{"formula": "Ag3CuS2", "sg": "I41/a", "case": "+1.6% biaxial strain in the (001) plane, other dimensions held", "xc": "DFT-HSE06", "remark": "doubtful", "imaginary refractive index (589 nm)": 0.050}
{"formula": "YFeGa", "sg": "P4/nmm", "case": "+2% biaxial strain in the (110) plane", "xc": "DFT-r2SCAN", "remark": "doubtful: two programs disagree under PBEsol", "imaginary refractive index (589 nm)": 2.608}
{"formula": "Ca₂IrO₄", "sg": "Cmce", "case": "at 8 GPa", "xc": "DFT-r2SCAN", "imaginary refractive index (589 nm)": 0.020, "n(193 nm)": 2.258, "imaginary refractive index (193 nm)": 0.877}
{"formula": "In3PAsSb", "sg": "Pm", "case": "-1.2% uniaxial strain along [100]", "xc": "DFT-PBEsol", "remark": "doubtful", "imaginary refractive index (589 nm)": 1.505}
{"formula": "CsBrI6", "sg": "R-3m", "xc": "DFT-r2SCAN", "remark": "doubtful", "imaginary refractive index (589 nm)": 0.594}
{"formula": "platinum monogermanide (PtGe)", "sg": "P6₃/mmc", "xc": "DFT-r2SCAN", "remark": "doubtful: two programs disagree under PBEsol", "imaginary refractive index (589 nm)": 3.482, "n(193 nm)": 1.619}
{"formula": "PdAuAg2Bi6", "sg": "P2", "xc": "DFT-PBEsol", "remark": "doubtful", "imaginary refractive index (589 nm)": 4.538}
{"formula": "alpha-germanium monosulfide", "case": "+5.4% shear strain between [010] and [001]", "xc": "rev-vdW-DF2", "remark": "doubtful", "imaginary refractive index (589 nm)": 1.053}